DFT results

compound & symmetry & case & functional & remark & result \\
\hline
rutile GeO2 & P4_2/mnm, no. 136 & Y atom occupying a Ge lattice site, total magnetic moment 1 μB for q = 0 and 0 μB for q = -1 & DD-r2SCAN & from an extrapolated curve; such values missed their lab check & reorganization energy in charge state 0, from the optimized geometry of charge state -1 1.34 eV; Huang–Rhys factor in charge state 0, starting from the geometry of charge state -1 39 \\
wurtzite GaN & P6_3mc, no. 186 & complex of a Li atom occupying a Ga lattice site and an interstitial Be atom, total magnetic moment 1 μB for q = +1 and 0 μB for q = 0 & HISS & it has rearranged away from the named sites; the same atoms are lower as another defect; such values missed their lab check & reorganization energy in charge state +1, from the optimized geometry of charge state 0 0.76 eV; Huang–Rhys factor in charge state +1, starting from the geometry of charge state 0 19; effective phonon energy ħΩ in charge state +1, along the +1/0 configuration coordinate 35 meV; reorganization energy in charge state 0, from the optimized geometry of charge state +1 0.83 eV; Huang–Rhys factor in charge state 0, starting from the geometry of charge state +1 20; effective phonon energy ħΩ in charge state 0, along the +1/0 configuration coordinate 38 meV \\